Simulation summary

SrAlSnH (P4/nmm, #129) / r2SCAN meta-GGA / volume 22 Å³ per atom